Computed values

With DFT (r2SCAN), we obtain for an H atom (neighbours Ga at 1.54 Å (which has 3 O); nearest O at 2.28 and 2.49 Å) at an O vacancy with one H 2.0 Å away (charge -1; as H on metal; the missing O was bonded to 3 Ga; the metals nearest to the vacant site are Ga at 1.2 Å, Ga at 1.5 Å, Ga at 2.9 Å, Ga at 3.3 Å and Ga at 3.5 Å) in amorphous gallium zinc oxide with an atomic Ga:Zn ratio of 5:1 (remark: such values missed their lab check, which had only other elements; a learned potential made the glass; metals trap two of the electrons; includes a lasting rearrangement of the glass) an electric quadrupole coupling constant C_Q of the ²H nucleus of 0.078 MHz and an asymmetry parameter of the nuclear quadrupole interaction of 0.22.
With DFT (r2SCAN), we obtain for an H atom (neighbours Ga at 1.57 Å (which has 4 O); nearest O at 2.42 and 2.69 Å; H at 2.04 Å) at an O vacancy holding two H (charge 0; as two H on metals; the missing O was bonded to 1 In and 2 Ga; nearest metals Ga at 2.0 Å, Ga at 2.2 Å, In at 2.3 Å, Ga at 2.8 Å and Ga at 3.5 Å) in amorphous In-Ga oxide (In:Ga = 1:2) (remark: such values missed their lab check, which had only other elements; a learned potential made the glass) an electric quadrupole coupling constant C_Q of the ²H nucleus of 0.072 MHz and an asymmetry parameter of the nuclear quadrupole interaction of 0.07.
Calculations on an H atom (of a hydroxyl; nearest O at 0.978 and 1.82 Å; its O has In at 2.12 Å (which has 6 O), In at 2.14 Å (6 O)) at interstitial H (charge +1; as a hydroxyl; nearest metals Zn at 2.3 Å, In at 2.5 Å, In at 2.6 Å, In at 2.8 Å and In at 2.9 Å) in amorphous indium zinc oxide with an atomic In:Zn ratio of 1:2 with HSE06 on r²SCAN geometries (remark: such values missed their lab check, which had only other elements; a learned potential made the glass) yield an electric quadrupole coupling constant C_Q of the ²H nucleus of 0.251 MHz and an asymmetry parameter of the nuclear quadrupole interaction of 0.07.
Calculations on an H atom (neighbours In at 1.82 Å (which has 4 O); nearest O at 2.60 and 2.68 Å; H at 2.24 Å) at an O vacancy holding two H (charge 0; as two H on metals; the missing O was bonded to 2 In and 2 Ga; nearest metals Ga at 2.2 Å, In at 2.3 Å, In at 2.4 Å, Ga at 2.5 Å and In at 3.4 Å) in In-Ga-Zn oxide (amorphous, 2:3:1 metal atomic ratio) with DFT (r2SCAN) (remark: such values missed their lab check, which had only other elements; a learned potential made the glass) yield an electric quadrupole coupling constant C_Q of the ²H nucleus of 0.047 MHz and an asymmetry parameter of the nuclear quadrupole interaction of 0.12.
With HSE06 on r²SCAN geometries, we obtain for an H atom (of a hydroxyl; nearest O at 1.015 and 1.61 Å; its O has Ga at 1.88 Å (which has 4 O), Ga at 1.88 Å (4 O)) at interstitial H (charge +1; as a hydroxyl; nearest metals Ga at 2.4 Å, Ga at 2.6 Å, Zn at 2.6 Å, Ga at 2.6 Å and Zn at 3.2 Å) in amorphous gallium zinc oxide with an atomic Ga:Zn ratio of 2:1 (remark: such values missed their lab check, which had only other elements; a learned potential made the glass) an electric quadrupole coupling constant C_Q of the ²H nucleus of 0.162 MHz and an asymmetry parameter of the nuclear quadrupole interaction of 0.12.
Calculations on an H atom (neighbours In at 1.80 Å (which has 4 O); nearest O at 2.40 and 2.69 Å; H at 1.46 Å) at two interstitial H from a split H2 (charge 0; as one H on metal and a hydroxyl; the metals nearest to either H are In at 1.8 Å, Zn at 2.3 Å, In at 2.6 Å, In at 2.8 Å and In at 3.2 Å) in amorphous indium zinc oxide with an atomic In:Zn ratio of 5:1 with HSE06 on r²SCAN geometries (remark: such values missed their lab check, which had only other elements; a learned potential made the glass) yield an electric quadrupole coupling constant C_Q of the ²H nucleus of 0.043 MHz and an asymmetry parameter of the nuclear quadrupole interaction of 0.44.
With LAK on r²SCAN geometries, we obtain for an H atom (of a hydroxyl; nearest O at 0.973 and 2.03 Å; its O has Ga at 1.87 Å (which has 4 O), Zn at 2.28 Å (3 O), In at 2.41 Å (6 O)) at interstitial H (charge -1; as a hydroxyl; nearest metals Zn at 2.2 Å, Ga at 2.2 Å, In at 2.7 Å, Zn at 2.8 Å and Ga at 3.1 Å) in In-Ga-Zn oxide (amorphous, 1:2:1 metal atomic ratio) (remark: such values missed their lab check, which had only other elements; a learned potential made the glass; metals trap two of the electrons, and in HSE06 such forms are almost never as stable as charge +1) an electric quadrupole coupling constant C_Q of the ²H nucleus of 0.275 MHz and an asymmetry parameter of the nuclear quadrupole interaction of 0.04.
With LAK on r²SCAN geometries, we obtain for an H atom (of a hydroxyl; nearest O at 0.975 and 2.38 Å; its O has Zn at 2.00 Å (which has 4 O), Zn at 2.01 Å (4 O), Zn at 2.04 Å (4 O)) at interstitial H (charge -1; as a hydroxyl; nearest metals Zn at 2.2 Å, Zn at 2.4 Å, Zn at 2.4 Å, Zn at 2.4 Å and Zn at 2.8 Å) in amorphous Ga-Zn oxide (Ga:Zn = 1:5) (remark: such values missed their lab check, which had only other elements; a learned potential made the glass; it may ionize in a larger cell; metals trap two of the electrons, and in HSE06 such forms are almost never as stable as charge +1; includes a lasting rearrangement of the glass) an electric quadrupole coupling constant C_Q of the ²H nucleus of 0.272 MHz and an asymmetry parameter of the nuclear quadrupole interaction of 0.04.
With DFT (r2SCAN), we obtain for an H atom (of a hydroxyl; nearest O at 0.993 and 1.66 Å; its O has Ga at 1.88 Å (which has 5 O), Ga at 1.95 Å (4 O); H at 2.00 Å) at an O vacancy with two H 4.0 and 5.8 Å away (charge +2; as one H on metal and a hydroxyl; the missing O was bonded to 3 Ga; the metals nearest to the vacant site are Ga at 2.1 Å, Ga at 2.2 Å, Ga at 2.6 Å, Ga at 2.8 Å and Ga at 3.0 Å) in amorphous indium gallium oxide with an atomic In:Ga ratio of 1:5 (remark: such values missed their lab check, which had only other elements; a learned potential made the glass; includes a lasting rearrangement of the glass) an electric quadrupole coupling constant C_Q of the ²H nucleus of 0.201 MHz and an asymmetry parameter of the nuclear quadrupole interaction of 0.02.
Calculations on an H atom (neighbours In at 1.82 Å (which has 5 O), Zn at 2.10 Å (4 O); nearest O at 2.61 and 2.80 Å) at an O vacancy holding one H (charge -1; as H on metal; the missing O was bonded to 1 In and 3 Zn; nearest metals Zn at 2.2 Å, Zn at 2.2 Å, Zn at 2.2 Å, In at 2.3 Å and Zn at 2.7 Å) in amorphous indium zinc oxide with an atomic In:Zn ratio of 1:1 with HSE06 on r²SCAN geometries (remark: such values missed their lab check, which had only other elements; a learned potential made the glass; it may ionize in a larger cell; metals trap two of the electrons, and in HSE06 such forms are almost never as stable as charge +1) yield an electric quadrupole coupling constant C_Q of the ²H nucleus of 0.050 MHz and an asymmetry parameter of the nuclear quadrupole interaction of 0.15.
With LAK on r²SCAN geometries, we obtain for an H atom (of a hydroxyl; nearest O at 0.971 and 2.17 Å; its O has Zn at 2.01 Å (which has 4 O), In at 2.21 Å (5 O), Zn at 2.23 Å (4 O)) at interstitial H (charge +1; as a hydroxyl; nearest metals Zn at 2.4 Å, In at 2.5 Å, Zn at 2.6 Å, Ga at 2.8 Å and Zn at 3.5 Å) in In-Ga-Zn oxide (amorphous, 1:3:2 metal atomic ratio) (remark: such values missed their lab check, which had only other elements; a learned potential made the glass) an electric quadrupole coupling constant C_Q of the ²H nucleus of 0.283 MHz and an asymmetry parameter of the nuclear quadrupole interaction of 0.00.
Calculations on an H atom (neighbours In at 1.84 Å (which has 3 O), In at 1.87 Å (4 O); nearest O at 2.58 and 2.62 Å) at an O vacancy holding two H (charge 0; as two H on metals; the missing O was bonded to 3 In and 1 Zn; nearest metals In at 1.7 Å, Zn at 2.3 Å, In at 2.4 Å, In at 2.7 Å and In at 3.6 Å) in amorphous In-Zn oxide (In:Zn = 1:3) with LAK on r²SCAN geometries (remark: such values missed their lab check, which had only other elements; a learned potential made the glass) yield an electric quadrupole coupling constant C_Q of the ²H nucleus of 0.071 MHz and an asymmetry parameter of the nuclear quadrupole interaction of 0.28.
Calculations on an H atom (neighbours Zn at 1.75 Å (which has 3 O), In at 1.84 Å (5 O); nearest O at 2.51 and 2.82 Å) at interstitial H (charge -1; as H on metal; nearest metals Zn at 1.8 Å, In at 1.8 Å, Zn at 3.2 Å, Ga at 3.4 Å and Ga at 3.7 Å) in In-Ga-Zn oxide (amorphous, 4:1:1 metal atomic ratio) with DFT (r2SCAN) (remark: such values missed their lab check, which had only other elements; a learned potential made the glass; usually not the lowest form at this charge; includes a lasting rearrangement of the glass) yield an electric quadrupole coupling constant C_Q of the ²H nucleus of 0.065 MHz and an asymmetry parameter of the nuclear quadrupole interaction of 0.20.
Calculations on an H atom (of a hydroxyl; nearest O at 0.980 and 1.81 Å; its O has Zn at 2.00 Å (which has 4 O), Zn at 2.05 Å (3 O), Zn at 2.05 Å (6 O)) at interstitial H (charge -1; as a hydroxyl; nearest metals Zn at 2.5 Å, Zn at 2.5 Å, Zn at 2.7 Å, Ga at 2.8 Å and In at 3.1 Å) in In-Ga-Zn oxide (amorphous, 1:1:2 metal atomic ratio) with DFT (r2SCAN) (remark: such values missed their lab check, which had only other elements; a learned potential made the glass; it may ionize in a larger cell; metals trap two of the electrons, and in HSE06 such forms are almost never as stable as charge +1; includes a lasting rearrangement of the glass) yield an electric quadrupole coupling constant C_Q of the ²H nucleus of 0.249 MHz and an asymmetry parameter of the nuclear quadrupole interaction of 0.05.
Calculations on an H atom (neighbours In at 1.75 Å (which has 4 O); nearest O at 2.59 and 2.73 Å; H at 2.29 Å) at two interstitial H from a split H2 (charge 0; as one H on metal and a hydroxyl; the metals nearest to either H are In at 1.7 Å, Zn at 2.5 Å, Ga at 2.6 Å, In at 2.6 Å and Ga at 3.0 Å) in In-Ga-Zn oxide (amorphous, 2:1:1 metal atomic ratio) with HSE06 on r²SCAN geometries (remark: such values missed their lab check, which had only other elements; a learned potential made the glass; the structure isn't a minimum in HSE06) yield an electric quadrupole coupling constant C_Q of the ²H nucleus of 0.054 MHz and an asymmetry parameter of the nuclear quadrupole interaction of 0.09.
Calculations on an H atom (neighbours In at 1.78 Å (which has 5 O); nearest O at 2.53 and 2.65 Å) at an O vacancy holding two H (charge 0; as two H on metals; the missing O was bonded to 1 In, 1 Ga and 1 Zn; nearest metals Zn at 2.1 Å, Ga at 2.2 Å, In at 2.6 Å, Ga at 2.8 Å and Zn at 3.1 Å) in In-Ga-Zn oxide (amorphous, 1:4:1 metal atomic ratio) with DFT (r2SCAN) (remark: such values missed their lab check, which had only other elements; a learned potential made the glass) yield an electric quadrupole coupling constant C_Q of the ²H nucleus of 0.049 MHz and an asymmetry parameter of the nuclear quadrupole interaction of 0.15.